LAK run on CuIr2Y2 in Immm, no. 71, using the Y2Ir2Ag cell parameters finished: density of states within about 0.2 eV of the Fermi level = 0.494 states/eV per atom
LDA run on PdV5 in Cmmm, no. 65 finished: density of states within about 0.2 eV of the Fermi level = 0.872 states/eV per atom
HISS run on Ag4Au4Ge in I4/mmm, no. 139 (remark: doubtful) finished: density of states within about 0.2 eV of the Fermi level = 0.205 states/eV per atom
PBEsol run on InTa2 in I4/mmm, no. 139 finished: density of states within about 0.2 eV of the Fermi level = 0.709 states/eV per atom, mean Fermi velocity = 3.936 10⁵ m/s
HISS run on Ru3Zn in P-6m2, no. 187, (10-10) in-plane biaxial strain of +2% finished: density of states within about 0.2 eV of the Fermi level = 0.390 states/eV per atom, mean Fermi velocity = 7.159 10⁵ m/s, energy relative to the unstrained cell = 18.61 meV/atom, mean in-plane stress, positive in tension = 10.65 GPa
HSE06 run on AlNi2Ta in Fm-3m, no. 225 finished: density of states within about 0.2 eV of the Fermi level = 0.363 states/eV per atom, mean Fermi velocity = 5.317 10⁵ m/s
PBEsol run on Au3Ta in P4/mmm, no. 123 finished: density of states within about 0.2 eV of the Fermi level = 0.529 states/eV per atom, mean Fermi velocity = 6.672 10⁵ m/s, shear modulus (Hill average) = 49.39 GPa, Young's modulus (Hill average) = 136.4 GPa, elastic constant C11 = 249.8 GPa, elastic constant C12 = 148.4 GPa
HSE06 run on Cu2STe in P-4m2, no. 115, (100) in-plane biaxial strain of +1.6% finished: density of states within about 0.2 eV of the Fermi level = 0.459 states/eV per atom, mean Fermi velocity = 5.877 10⁵ m/s
PBEsol run on BiInSb2Te6 in Imm2 (remark: doubtful) finished: density of states within about 0.2 eV of the Fermi level = 0.461 states/eV per atom
HSE06 run on Mo3Nb2W in Cmmm, no. 65 finished: density of states within about 0.2 eV of the Fermi level = 0.422 states/eV per atom
r2SCAN+SOC run on Ag7Sn in Fm-3m, no. 225, (111) in-plane biaxial strain of +1.5% finished: density of states within about 0.2 eV of the Fermi level = 0.250 states/eV per atom, energy relative to the unstrained cell = 4.185 meV/atom, mean in-plane stress, positive in tension = 2.400 GPa
LDA run on Nb5Zr in Cmmm, no. 65 finished: density of states within about 0.2 eV of the Fermi level = 1.532 states/eV per atom
HISS run on BHf2 in R3m, no. 160 finished: density of states within about 0.2 eV of the Fermi level = 0.434 states/eV per atom
LDA run on TiFe2Al in Fm-3m finished: density of states within about 0.2 eV of the Fermi level = 0.986 states/eV per atom, mean Fermi velocity = 2.108 10⁵ m/s, spin polarisation near the Fermi level = -60.94 %, largest spin moment on one atom = 0.522 μB
PBEsol run on Ga2Al2N3As in P3m1, +1% biaxial strain in the (0001) plane finished: density of states within about 0.2 eV of the Fermi level = 0.128 states/eV per atom, energy relative to the unstrained cell = 1.962 meV/atom, mean in-plane stress, positive in tension = 2.477 GPa
PBEsol run on Fe2GeSiY in I4mm, no. 107, (001) in-plane biaxial strain of +1.5% finished: density of states within about 0.2 eV of the Fermi level = 0.906 states/eV per atom, largest spin moment on one atom = 0.000 μB, energy relative to the unstrained cell = 3.978 meV/atom, mean in-plane stress, positive in tension = 3.200 GPa
PBEsol run on AlBGa4Ir4 in C2/m, no. 12 finished: density of states within about 0.2 eV of the Fermi level = 0.292 states/eV per atom, shear modulus (Hill average) = 57.50 GPa, Young's modulus (Hill average) = 156.5 GPa, Poisson's ratio (Hill average) = 0.360, longitudinal speed of sound in a polycrystal = 4.593 km/s, transverse speed of sound in a polycrystal = 2.145 km/s
TPSS run on Cu3Ru in Cmmm, no. 65 finished: density of states within about 0.2 eV of the Fermi level = 0.366 states/eV per atom
HSE06 run on GeMoO2 in R-3m, no. 166, uniaxially strained by -3% along [11-20] finished: density of states within about 0.2 eV of the Fermi level = 0.287 states/eV per atom, mean Fermi velocity = 6.826 10⁵ m/s, uniaxial stress, positive in tension = -6.135 GPa
WC run on BNb2Ru6 in Fm-3m, no. 225 finished: density of states within about 0.2 eV of the Fermi level = 0.695 states/eV per atom
vdW-DF2 run on RuAu3 in Cmmm finished: density of states within about 0.2 eV of the Fermi level = 0.876 states/eV per atom, mean Fermi velocity = 3.427 10⁵ m/s
PBEsol run on AgCu2Sn4 in R-3m, no. 166 (remark: doubtful) finished: density of states within about 0.2 eV of the Fermi level = 0.414 states/eV per atom
MN12-SX run on Nb3W in Pm-3n finished: density of states within about 0.2 eV of the Fermi level = 0.939 states/eV per atom
SG4 run on Cr3Ge in Pm-3n, no. 223 finished: density of states within about 0.2 eV of the Fermi level = 0.761 states/eV per atom